Calculated properties

| compound | space group | functional | remark | result |
|---|---|---|---|---|
| CrVTi3N5 | R3m | DFT-r2SCAN | doubtful | volume 9.3 Å³/atom |
| BeMgGe2P4 | I-4 | DFT-r2SCAN | - | θD from the mean sound velocity 475.5 K |